Simulation summary

HSE06 predicts that the (10-11) apatite-type Ba<sub>5</sub>V<sub>3</sub>O<sub>12</sub>F surface (terminated by a half layer of O, with Ba, a half layer of O and O beneath, from the bulk band edges) has a valence band maximum below the vacuum level of 6.67 eV.
r²SCAN gives the (001) Gd<sub>3</sub>Y<sub>13</sub>O<sub>24</sub> surface (C2, No. 5) (Gd<sub>3</sub>YO<sub>6</sub>-terminated, with YO<sub>2</sub> beneath and, on the other side, YO<sub>2</sub>-terminated, with Y<sub>2</sub>O beneath) an average surface energy of the two slab faces of 1.31 J/m², an energy of occupied surface states above the valence band maximum of 0.42 eV, an energy of the lowest unoccupied surface state below the CBM of 0.79 eV and a tensile surface stress averaged over both faces and all in-plane directions of 0.3 N/m.
HSE06 predicts that Mg on Hf's site next to Sc on Hf's site in HfZrO4 (Pc) (an ordered alloy) (remark: the host may rearrange around Mg_Hf–Sc_Hf(+2); the host may rearrange around Mg_Hf(+1); a lower state of Mg_Hf(+1) may be missing; the host may rearrange around Sc_Hf(+1)) has a pairing energy (Mg<sub>Hf</sub> (q = +1) + Sc<sub>Hf</sub> (q = +1) ⇌ (Mg<sub>Hf</sub>-Sc<sub>Hf</sub>) (q = +2), positive = bound) of 1.15 eV.
r2SCAN with HSE06 band edges gives a F<sub>S</sub> center in FeSbS (P2<sub>1</sub>/c, No. 14) (remark: further charges may be stable) a 300 K emission peak width (FWHM) for capture of a CBM electron by the +1 charge state of 0.24 eV.
r2SCAN with HSE06 band edges predicts that a P<sub>Se</sub> center in FeSbSe (P2<sub>1</sub>/c, No. 14) has a 0–0 transition energy for hole capture starting from charge state -1 of 0.74 eV, a Franck-Condon shift d<sub>FC</sub> for capture of a hole by a center of charge -1 of 0.09 eV, a luminescence band maximum for radiative capture of a hole by the defect with charge -1 of 0.65 eV and a FWHM at 300 K of the luminescence from hole capture by a centre of charge -1 of 0.16 eV.
r²SCAN predicts that the (101) MgCdSi<sub>2</sub>As<sub>4</sub> surface (I-4, No. 82) (terminated by a half layer of As, with Cd beneath, from the bulk band edges) has a valence band maximum below the vacuum level of 4.97 eV.
r2SCAN+rVV10 with HSE06 band edges predicts that Ga on Ge's site in Ge8Se7S (P-1) (site 2i at 0.35 0.46 0.12, in the growth that favours it most) has a defect formation energy E^f for a mid-gap Fermi level of 0.92 eV.
r2SCAN+rVV10 gives CaPdCl<sub>6</sub> (P-31c, No. 163) a ΔE<sub>f</sub> of -1.41 eV per atom.
r²SCAN predicts that a dilute Zn impurity in Ni<sub>3</sub>Sn<sub>4</sub> (C2/m, No. 12) (remark: it replaces Ni; with a chemical potential of -0.42 eV for the replaced atom) has a solution energy referenced to the solute's elemental chemical potential of 0.29 eV.
r²SCAN gives a neutral Ge vacancy in Ca3Sc2Ge3O12 (Ia-3d) (Ge-rich) an E<sub>f</sub> of 10.17 eV.
HSE06 gives the (110) Mg<sub>6</sub>Ge<sub>2</sub>Si surface (Immm, No. 71) (terminated by 3 Mg, with Ge<sub>2</sub>Si beneath, from the bulk band edges) a valence band maximum below the vacuum level of 3.33 eV.
r²SCAN gives the (101) surface of FeIr3 (I4/mmm) (ending in Fe over Ir and, on the other side, ending in Ir over Ir and Ir) an average surface energy of the two slab faces of 2.92 J/m² and a tensile surface stress averaged over both faces and all in-plane directions of 2.3 N/m.